## Ru_Ti substitutional defect in amorphous Ti₄₂Si₈N₅₀, averaged over sites
RPBE on r2SCAN geometries results
remark: not checked against measurements; a learned potential made the glass; some hops don't start from their lowest state; some hops differ from the host atom's; sites were chosen for an easy hop of the host's atom
binding energy to a neighbouring Ti vacancy (positive if they attract): 0.07 eV

## gallium zinc oxide (amorphous, 1 Ga per 1 Zn), O vacancy (charge +1; the missing O was bonded to 2 Ga and 2 Zn; nearest metals Zn at 1.9 Å, Ga at 2.0 Å, Ga at 2.5 Å, Zn at 2.6 Å and Zn at 3.1 Å)
DFT-r2SCAN results
remark: not checked against measurements; a learned potential made the glass; this form is never the stable one in HSE06
standard deviation of the whole ESR pattern from In, Ga and H hyperfine splittings: 32.4 mT
standard deviation of the whole ESR pattern from In, Ga and H hyperfine splittings (without the nucleus that adds most): 3.7 mT
participation ratio of the spin (as a share of a cell of about 160 atoms): 0.053

## WO(C₂H₅)Cl₃* → WO(C₂H₄)Cl₃* + H* on W(110)
r2SCAN+rVV10//rev-vdW-DF2 results
remark: the same calculation in rev-vdW-DF2 missed its lab check
activation barrier from the adsorbed reactant: 0.73 eV

## sinoite (disilicon dinitride oxide), O-vacancy pair (O_{N}–Va_{N}), charge -1, spin 1/2, about C1 symmetry, nucleus: Si with 1 O at 1.64 Å and 3 N at 1.69 to 1.75 Å, 3.31 Å from the atom with the most spin
PBEsol on HSE06 geometries results
net spin on the atom (in its Voronoi cell): 0.023 electrons

## pristine Ru(0001), RuO4 adsorbed on a full inhibitor layer of 3-hexyne (bound by hexyne → C6H9* + ½ H2; 3.2 per nm²), less one molecule per cell,, slab cell with a surface area of 1.57 nm²
transition-state theory on rev-vdW-DF2//r2SCAN+rVV10 results
remark: not checked against measurements; with estimated vibrations
Arrhenius activation energy of molecular desorption (250 °C): 3.24 eV
log10 of the rate constant of molecular desorption in s⁻¹ (150 °C): -20.9
log10 of the rate constant of molecular desorption in s⁻¹ (250 °C): -13.5
log10 of the rate constant of molecular desorption in s⁻¹ (350 °C): -8.5

## gas-phase reaction Hf(OMe)4(OH2) → Hf(OMe)4 + H2O
PBE0-D3(BJ) results
remark: not checked against measurements
bond dissociation enthalpy at 298 K: 39.4 kJ/mol
reaction entropy at 298 K and 1 bar: 134 J/(mol K)

## Si₃₆O₇₅H₆ model of amorphous SiO₂ with a 1:6 OH-to-Si ratio, reaction Si-O + HF → Si-F + H-O of one molecule with one Si-O bond, for one 1.61 Å Si–O bond chosen for its low-energy transition state, attacked Si coordinated by 4 O, leaving O by 2 Si, Si–O–Si angle 130°
transition-state theory on r2SCAN+rVV10 results
remark: not checked against measurements; the glass is a bond-switching model; may be several orders of magnitude too high; the attacked bond doesn't fully break; no tunnelling or back reaction
log10 of the rate constant in s⁻¹ (once the molecule is beside the bond, 25 °C): -3.4
log10 of the rate per bond in s⁻¹ (in equilibrium with the gas at 1 bar, 25 °C): -3.4

## gallium phosphide (GaP) [F4̄3m, cubic], slip by 1/2[1-10] on (111), shuffle-set slip, in-plane biaxial strain of −2% (negative = compressive)
PBEsol on r2SCAN geometries results
remark: not checked against measurements
unstable stacking fault energy (relaxed only along the normal): 1328 mJ/m²

## gas-phase ion-pair formation e⁻ + MoCp2F → MoCp2⁺ + F⁻ + e⁻
B2GP-PLYP-D3(BJ)//ωB97X-D3(BJ) results
remark: not checked against measurements
thermochemical threshold energy at 0 K: 7.07 eV

## SiH₃N(CH₃)₂ on Si-terminated C54-TiSi₂(111)
rev-vdW-DF2 results
remark: some starts fell apart, so it may be short-lived
zero-point energy change on adsorption: 0.01 eV
net Bader charge on the adsorbate: -0.58 e
work function change on adsorption (one adsorbate per 1.36 nm²): -0.67 eV
highest harmonic wavenumber of the adsorbate: 3021 cm-1

## clean α-Al₂O₃(0001), N atom (bonded to 2 C and Zr, and to Al of the surface; one of 3 alike) of intact adsorbed Zr(NEtMe)4, surface concentration Γ = 0.73 nm⁻²
PBEsol ΔSCF on r2SCAN+rVV10 geometries results
remark: its lab check passed, but had no case like this
core-level N 1s binding energy (from the vacuum level of the adsorbate-free surface, calibrated to one measured line): 403.63 eV

## low-density a-InGaZnO₄ (ρ = 5.53 g/cm³), O atom (neighbours Ga at 1.89 Å (which has 4 O), Ga at 1.90 Å (4 O), Ga at 1.97 Å (4 O); 3.83 Å from the defect) at an O vacancy (charge +2; the missing O was bonded to 2 In and 1 Ga; nearest metals In at 2.5 Å, Ga at 3.0 Å, In at 3.0 Å, Zn at 3.1 Å and In at 3.3 Å)
r2SCAN ΔSCF results
remark: not checked against measurements; a learned potential made the glass; without the cell's charged background, about 0.2 eV higher per unit of positive charge
core-level O 1s binding-energy shift (relative to its element's mean in the defect-free film): 0.63 eV

## an O vacancy with added 2 H near the interface of amorphous HfO2 on amorphous InGaZn4O7, 5.4 Å into the amorphous HfO2 from interface 1
TASK results
remark: one site in one model; one charge is only metastable; the passivant doesn't stay bonded at the defect; the defect moves or rebonds away from this site; the same calculation in HSE06 missed its lab check
transition level above valence band of amorphous InGaZn4O7 (+4/+2): 2.27 eV

## Cl⁻ formation from gaseous SiCl(OH)₃ by electron-induced ion-pair dissociation, leaving Si(OH)₃⁺
ωB97M-V//ωB97X-D3(BJ) results
remark: not checked against measurements
thermochemical threshold energy at 0 K: 8.17 eV

## regular Si-Si bond near the SiO₂/Si(001) interface, 0.2 Å into the amorphous SiO2 from interface 2, total charge 0, reaction: Si-Si + HF → Si-F + H-Si
DFT-r2SCAN results
remark: one path at one site in one model; not checked against measurements
forward barrier: 0.86 eV
reverse barrier: 2.11 eV
reaction energy (final less initial state): -1.26 eV

## acid dissociation [Pb(HO₂)(H₂O)₄]⁺(aq) ⇌ [Pb(HO₂)(OH)(H₂O)₂](aq) + H₂O + H⁺(aq), ligand, in any protonation state: peroxide
PBE0-D3(BJ)/SMD//B3LYP-D4 with no outer waters and a literature proton hydration energy results
remark: the same calculation in ωB97M-V/SMD missed its lab check; the method's mean absolute error on like measurements is 4.1 log units
pKa at 25 °C: 8.3